Calculated properties

- Ta3N2 (space group I4/mmm): r²SCAN magnetization M 0.00 μB/atom
- PdSi3 (space group Cmcm): r²SCAN magnetization M 0.00 μB/atom